Simulation summary

antiparallel bilayer of BN in Ab Cb stacking, site order: bottom to top, uppercase = anion by DFT-LDA (remark: not checked against measurements) => energy relative to Ab Ba stacking 2.67 meV per unit cell, vertical separation between the closest atomic planes of neighboring layers 3.261 Å, interlayer shear mode (SM) frequency for rigid layers 29.5 cm^-1, interlayer breathing frequency ωLB in the rigid-layer model 79.5 cm^-1